DFT results

HSE06 predicts that substitutional Ba on the Hf site neighboring substitutional Ta on the Hf site ($\mathrm{Ba_{Hf}}$–$\mathrm{Ta_{Hf}}$) in m-HfO$_{2}$ (M$_{tot}$ = 0 μ_B at q = -1, M$_{tot}$ = 1 μ_B at q = -2) (remark: the host also self-traps holes; such energies were too low in their lab check) has an E$_{em}$ for hole capture at q = -2 (vertical, if radiative) of 4.05 eV.